1. orthorhombic Mg5AgZn2 [No. 69], Va(Ag)[0] defect, 32-atom simulation cell: DFT (r2SCAN) average outward breathing displacement of the defect's nearest neighbours 0.012 Å, greatest distance moved by any host atom 0.053 Å
2. tetragonal PtNi3Al4 [No. 139], Al(Pt)[0] defect, 32-atom simulation cell: DFT-PBEsol density of states within about 0.4 eV of the Fermi energy 0.386 states/eV per atom
3. Sr5BiAs2 [I4/mcm]: BEEF-vdW density of states within about 0.4 eV of the Fermi energy 0.301 states/eV per atom
4. tetragonal ZrTiCo2Ni12 [No. 139]: PET-OMat-S (machine-learned potential) Debye temperature from elastic constants 445.7 K
5. monoclinic Hf5AlSn2 [No. 15], Va(Sn)[0] defect, 32-atom simulation cell: MS-PBEl density of states within about 0.4 eV of the Fermi energy 0.877 states/eV per atom
6. rhombohedral ordered Sn0.25Ge0.75 (11-20) [No. 160], 6.3-Å-thick slab passivated with hydrogen: PET-MAD-S 1.6 (machine-learned potential) γ (relative to bulk and molecular H2) 0.437 J/m2
7. tetragonal Cu2ZnI4 [No. 121]: DFT-PBEsol enthalpy of formation -0.49 eV atom⁻¹
8. In2GaTe2Se [I4mm], neutral Ga vacancy, 30-atom cell, from the pure elements: DFT (r2SCAN) defect formation energy -0.11 eV
9. γ′-Cu3Al, Na(Al) defect, doped with 25% sodium: DFT (r2SCAN) density of states within about 0.4 eV of the Fermi energy 0.287 states/eV per atom
10. hexagonal SrLa2Cu6 (10-10) [No. 191], 19.1 Å thick: BEEF-vdW (remark: doubtful: it includes the strain energy of another functional's geometry) surface energy σ 1.05 J/m2
11. rhombohedral CoPtNiAl [No. 160]: DFT (LDA) density of states within about 0.2 eV of the Fermi energy 1.206 states/eV per atom, average vF 2.382 10⁵ m/s, DOS spin polarization near EF -45.01 %, largest local magnetic moment (spin contribution) 1.002 Bohr magnetons
12. rhombohedral BiInMn2O6 [No. 146], Sb(Bi) defect, 1 out of 4: vdW-DF-C09 (remark: doubtful: it includes the strain energy of another functional's geometry) substitutional energy 2.84 eV